DFT results

crystal; space group; theory; states at the Fermi level [per eV per atom]
intermetallic ScZrMn₄; F4̄3m, No. 216; DFT-r2SCAN; 0.69
intermetallic LaV₂Al₂₀; Fd3̄m, No. 227; DFT-r2SCAN; 0.35
YCu₂Sb₂O₄Se₂; I4/mmm, No. 139; r2SCAN+rVV10; 0.18
intermetallic SrMgPt₂Ga; I4̄m2, No. 119; DFT-r2SCAN; 0.40
palladium bismuth antimonide (Pd₆BiSb₂); P6̄2m, No. 189; DFT-r2SCAN; 0.61
intermetallic BaZn₂Bi₂; Pnma, No. 62; r2SCAN+rVV10; 0.021
intermetallic CaPd₃Bi₃; C2/m, No. 12; DFT-r2SCAN; 0.36
intermetallic Zr₃Ni₂RuGa₃; P6̄2m, No. 189; DFT-r2SCAN; 0.30
titanium molybdenum indium carbide (Ti₂Mo₄In₃C₃); C2/c, No. 15; DFT-r2SCAN; 0.47
intermetallic LaCo₃; Pmmn, No. 59; DFT-r2SCAN; 0.57
cobalt iridium boride (CoIr₆B₃); P2₁/m, No. 11; DFT-r2SCAN; 0.42
intermetallic CoPt₂Al₄; R3̄m, No. 166; DFT-r2SCAN; 0.18